First-principles data

1. PdO2F (C2221), on the lattice of NiO2F: PBEsol average DOS within approximately ±0.2 eV of the Fermi level 0.384 states/eV per atom, polycrystalline shear modulus in the Voigt-Reuss-Hill approximation 44.18 GPa, Young's modulus (Voigt–Reuss–Hill average) 125.1 GPa, Voigt-Reuss-Hill Poisson ratio ν_VRH 0.415, polycrystalline P-wave velocity 6.607 km/s, polycrystalline transverse sound velocity 2.515 km/s
2. Hf2Se6Ti (C2/m), under uniaxial strain of -0.5% in the [010] direction: HSE06+D3 unit-cell edge length a 14.10 Å, b 3.657 Å, c 8.940 Å, calculated density 6.648 g/cm^3, mean NN distance 2.597 Å, distance from selenium to the closest atom in its first coordination shell 2.558 Å